Computed values

CuRhMg4 (P4/mmm, tetragonal); DFT (r2SCAN); CIELAB lightness 83; redness (a*) -1; colour coordinate b* -1; CIE 1976 a,b chroma 1